## ZnCaSi [Imma, No. 74]
r²SCAN results
DOS within ~0.2 eV of EF: 0.296 states/eV per atom
unscreened plasma energy averaged over polarisation directions: 5.201 eV
(ρλ)_avg over directions: 15.80 10⁻¹⁶ Ω m²

## GaCuMg₄ [I422, No. 97]
GGA-PBEsol results
DOS within ~0.2 eV of EF: 0.383 states/eV per atom

## AlGaRu₂ [P4/mmm, No. 123]
revTPSS results
DOS within ~0.2 eV of EF: 0.820 states/eV per atom
average Fermi velocity: 4.510 10⁵ m/s

## InHfMg₂ [P4/mmm, No. 123]
r²SCAN+SOC results
DOS within ~0.2 eV of EF: 0.402 states/eV per atom
average Fermi velocity: 5.423 10⁵ m/s

## Ga₂La [P6/mmm, No. 191]
r²SCAN+SOC results
DOS within ~0.2 eV of EF: 0.457 states/eV per atom
average Fermi velocity: 5.218 10⁵ m/s

## V₂MoC₂ [R3̄m, No. 166]
HSE results
DOS within ~0.2 eV of EF: 0.533 states/eV per atom

## Cd₂Ti [P6/mmm, No. 191]
DFT-LDA results
DOS within ~0.2 eV of EF: 0.940 states/eV per atom
average Fermi velocity: 2.961 10⁵ m/s
maximum local spin moment: 0.000 μ_B

## SnIrRuTi [I4̄m2, No. 119]
HSE results
DOS within ~0.2 eV of EF: 0.233 states/eV per atom
average Fermi velocity: 7.777 10⁵ m/s